First-principles data

1. diamond cubic Si in Fd-3m, Au on Si's site next to N on Si's site, charge +1, spin 1/2, about C1 symmetry, nucleus: Au with 3 Si at 2.42 to 2.44 Å, part of the defect, 2.42 Å from the atom with the most spin: r²SCAN on HSE06 geometries Voronoi atomic spin population ρ 0.177 electrons